Simulation summary

- copper in Fm-3m, cubic, pair of substitutional vanadium (replacing copper) and interstitial oxygen atoms, 108-site supercell, 1.76 Å apart, sharing 3 host neighbours, O beside 3 Cu: DFT-r2SCAN change in total relaxation volume on association of the two defects 1.7 Å^3, max. displacement of a matrix atom 0.37 Å, net Bader charge of vanadium 1.22 e, closest V-Cu contact 2.58 Å, distance of the vanadium atom from its nominal lattice position 0.02 Å, net Bader charge of oxygen -1.07 e
- ruthenium monoaluminide in Pm-3m, cubic, C-H interstitial pair, CsCl type structure, 108-site supercell, 2.37 Å apart, sharing 2 host neighbours, C beside 2 Al and 4 Ru, H beside 2 Ru and 2 Al: DFT-r2SCAN change in total relaxation volume on association of the two defects 0.0 Å^3, max. displacement of a matrix atom 0.45 Å, net Bader charge of carbon -1.51 e, closest C-Al contact 1.93 Å, net Bader charge of hydrogen -0.45 e, closest H-Ru contact 1.64 Å
- molybdenum in Im-3m, cubic, pair of substitutional ruthenium (replacing molybdenum) and interstitial hydrogen atoms, 108-site supercell, 3.61 Å apart, sharing 1 host neighbour, H beside 4 Mo: DFT-r2SCAN change in total relaxation volume on association of the two defects 0.0 Å^3, max. displacement of a matrix atom 0.08 Å, net Bader charge of ruthenium -0.83 e, closest Ru-Mo contact 2.74 Å, distance of the ruthenium atom from its nominal lattice position 0.02 Å, net Bader charge of hydrogen -0.53 e
- copper dialuminide in I4/mcm, tetragonal, pair of substitutional ruthenium (replacing copper) and interstitial oxygen atoms, θ phase structure, 96-site supercell, 3.19 Å apart, sharing 2 host neighbours, O beside 4 Al: DFT-r2SCAN change in total relaxation volume on association of the two defects 0.6 Å^3, max. displacement of a matrix atom 0.26 Å, net Bader charge of ruthenium -3.90 e, closest Ru-Al contact 2.51 Å, distance of the ruthenium atom from its nominal lattice position 0.09 Å, net Bader charge of oxygen -1.82 e
- elemental ruthenium in P6<sub>3</sub>/mmc, hexagonal, substitutional Ti-P pair (both on Ru sites), 96-site supercell, 4.06 Å apart, on lattice sites 4.27 Å apart, sharing 3 host neighbours: DFT-r2SCAN change in total relaxation volume on association of the two defects 0.4 Å^3, max. displacement of a matrix atom 0.03 Å, net Bader charge of titanium 1.43 e, closest Ti-Ru contact 2.64 Å, distance of the titanium atom from its nominal lattice position 0.04 Å, net Bader charge of phosphorus -0.34 e
- iridium in Fm-3m, cubic, pair of substitutional manganese (replacing iridium) and interstitial nitrogen atoms, 108-site supercell, 1.80 Å apart, sharing no host neighbours, N beside 3 Ir: DFT-r2SCAN change in total relaxation volume on association of the two defects -1.8 Å^3, max. displacement of a matrix atom 0.21 Å, net Bader charge of manganese 1.07 e, closest Mn-Ir contact 2.56 Å, distance of the manganese atom from its nominal lattice position 0.23 Å, net Bader charge of nitrogen -0.93 e
- W in Im-3m, Al-O pair (Al on W's site and interstitial O), 108-site supercell, 4.78 Å apart, sharing 1 host neighbour, O beside 4 W: DFT-r2SCAN change in total relaxation volume on association of the two defects -0.6 Å^3, max. displacement of a matrix atom 0.34 Å, net Bader charge of aluminum 1.70 e, closest Al-W contact 2.75 Å, distance of the aluminum atom from its nominal lattice position 0.05 Å, net Bader charge of oxygen -1.29 e